Calculated properties

trigonal ordered CuIn0.5Al0.5Se2(11-20) (P-3m1, No. 164), 5.9 Å thin film; PBE; surface formation energy: 0.19 J/m²
Ta (Im-3m), (110) surface, 13.9 Å film; PBE; surface formation energy: 2.34 J/m²; vs expt.: Ta (Im-3m): mean surface energy = 2.5 J/m² (solid-vapor, at the melting point)
trigonal Cu2Al3(0001) (P-3m1, No. 164), 10.1 Å thin film; PBEsol+D3(BJ) (remark: doubtful: it includes the strain energy of another functional's geometry); surface formation energy: 1.94 J/m²
orthorhombic InGa2As3(100) (Imm2, No. 44), 8.1 Å thin film; LDA; surface formation energy: 0.71 J/m²
trigonal ordered AlP0.5As0.5(11-20) (P3m1, No. 156), 3.9 Å thin film; r2SCAN (remark: doubtful: it includes the strain energy of another functional's geometry); surface formation energy: 0.73 J/m²
IrPd3 (P21/m), (010) surface, 5.8 Å film; LDA; surface formation energy: 2.67 J/m²
alpha-MgH2 (P42/mnm), (100) surface, 9.0 Å film; PBE; surface formation energy: 0.55 J/m²
CrB-type nickel monoboride(001), 8.9 Å thin film; PBEsol; surface formation energy: 2.82 J/m²
CsLuS2 (P63/mmc), (11-20) surface, 9.9 Å film; PBEsol; surface formation energy: 0.59 J/m²
β-Ge3N4 (P63/m), (0001) surface, 4.7 Å film; PBE; surface formation energy: 2.00 J/m²
wurtzite aluminum phosphide(10-10) (P63mc, No. 186), 13.4 Å thin film; PBE+D3(BJ) (remark: doubtful: it includes the strain energy of another functional's geometry); surface formation energy: 1.08 J/m²
trigonal LaYO3 (lanthanum yttrium oxide) (P3m1, No. 156), (11-20) face, 7.6 Å thin film; optB88-vdW (remark: doubtful: it includes the strain energy of another functional's geometry); surface formation energy: 1.37 J/m²
monoclinic Cu5Al(001) (P2/m, No. 10), 6.3 Å thin film; PBE; surface formation energy: 1.34 J/m²
monoclinic PdNi5(001) (P2/m, No. 10), 18.3 Å thin film; vdW-DF-cx (remark: doubtful: it includes the strain energy of another functional's geometry); surface formation energy: 2.75 J/m²
orthorhombic PtNiSi2(100) (Pmn21, No. 31), 3.5 Å thin film; PBEsol; surface formation energy: 1.86 J/m²
monoclinic Ni3Al4(110) (C2/m, No. 12), 10.9 Å thin film; PBE; surface formation energy: 1.58 J/m²